Calculated properties

When a Br-on-Se substitution (Br<sub>Se</sub>) (site 1 of 4) in ordered MoSeTe<sub>0.25</sub>S<sub>0.75</sub> (space group Cm) (1 in 8) is calculated with DFT-LDA (remark: doubtful: it includes the strain energy of another functional's geometry), the substitutional energy is 0.4 eV.
When HP3-silicon disulfide (110) (12.0 Å film) is calculated with PBE+D3 (remark: doubtful: it includes the strain energy of another functional's geometry), the surface energy σ is 0.7 J m-2.